Simulation summary

## MnCaS2O8 (C2/m)
r2SCAN results
mean atomic volume: 13 A^3/atom